With r²SCAN, we obtain for FeAc₂NaSe₆ (space group Fm3̄m) a unit-cell edge length a of 10.01 angstrom, a calculated density of 6.661 g/cm³ and a nearest-neighbor distance averaged over all atoms of 2.643 angstrom.
Calculations on TaMnIrNi (space group Pmmm) with PBEsol yield a unit-cell edge length a of 3.720 angstrom, a cell length b of 3.732 angstrom, a c of 3.796 angstrom, a calculated density of 15.34 g/cm³ and a nearest-neighbor distance averaged over all atoms of 2.635 angstrom.
Calculations on Ni₅Pt₃Mn₂ (space group P4/mmm) with PBEsol yield a unit-cell edge length a of 2.698 angstrom, a c of 16.95 angstrom, a calculated density of 13.30 g/cm³ and a nearest-neighbor distance averaged over all atoms of 2.519 angstrom.
Calculations on WCu5 (space group Amm2) with r²SCAN yield a unit-cell edge length a of 4.254 angstrom, a cell length b of 2.520 angstrom, a c of 13.88 angstrom, a calculated density of 11.20 g/cm³, a nearest-neighbor distance averaged over all atoms of 2.520 angstrom and a d_min(W–first shell) of 2.520 angstrom.
Calculations on AlCuTi₂ (space group Pmmm) (at a pressure of 12 GPa) with r²SCAN yield a unit-cell edge length a of 2.786 angstrom, a cell length b of 3.857 angstrom, a c of 10.31 angstrom, a calculated density of 5.582 g/cm³, a nearest-neighbor distance averaged over all atoms of 2.517 angstrom and a d_min(Ti–first shell) of 2.446 angstrom.
Calculations on SnBePAs (space group I2₁2₁2₁) with PBEsol yield a unit-cell edge length a of 5.472 angstrom, a cell length b of 5.476 angstrom, a c of 11.04 angstrom, a calculated density of 4.691 g/cm³ and a nearest-neighbor distance averaged over all atoms of 2.287 angstrom.
With r²SCAN, we obtain for Mg₂Cd₅Te₇ (space group R3m) (-1.6% uniaxial deformation along [0001]) a unit-cell edge length a of 4.642 angstrom, a c of 77.80 angstrom, a calculated density of 5.159 g/cm³, a nearest-neighbor distance averaged over all atoms of 2.810 angstrom, a d_min(Cd–first shell) of 2.824 angstrom and a longest center-to-vertex distance in the Cd coordination polyhedron of 2.835 angstrom.
Calculations on MoReNb₄ (space group Cmmm) (at a pressure of 3 GPa) with r²SCAN yield a unit-cell edge length a of 4.533 angstrom, a cell length b of 9.747 angstrom, a c of 4.536 angstrom, a calculated density of 10.83 g/cm³, a nearest-neighbor distance averaged over all atoms of 2.756 angstrom and a d_min(Mo–first shell) of 2.755 angstrom.
With HSE06, we obtain for Cd4HgS4Te (space group Cm) (+1.6% biaxial strain in the (001) plane) a unit-cell edge length a of 14.35 angstrom, a cell length b of 4.339 angstrom, a c of 10.40 angstrom, a calculated density of 5.441 g/cm³, a nearest-neighbor distance averaged over all atoms of 2.593 angstrom and a d_min(S–first shell) of 2.560 angstrom.
Calculations on Ge₃S₂Te₄ (space group P3m1) (at a pressure of 1 GPa) with r2SCAN+rVV10 yield a unit-cell edge length a of 3.647 angstrom, a c of 19.15 angstrom, a calculated density of 5.964 g/cm³, a nearest-neighbor distance averaged over all atoms of 2.651 angstrom, a d_min(Ge–first shell) of 2.483 angstrom and a longest center-to-vertex distance in the Ge coordination polyhedron of 2.782 angstrom.
Calculations on SrHOCl (space group P6₃mc) (+1.5% (112̄0) biaxial strain) with HSE06 yield a unit-cell edge length a of 4.197 angstrom, a c of 10.18 angstrom, a calculated density of 3.035 g/cm³, a nearest-neighbor distance averaged over all atoms of 1.825 angstrom, a d_min(H–first shell) of 0.966 angstrom and a longest center-to-vertex distance in the H coordination polyhedron of 0.966 angstrom.
Calculations on CrInCs₂Br₆ (space group Fm3̄m) with HSE06 (remark: not the ground state) yield a unit-cell edge length a of 11.30 angstrom, a calculated density of 4.193 g/cm³ and a nearest-neighbor distance averaged over all atoms of 2.886 angstrom.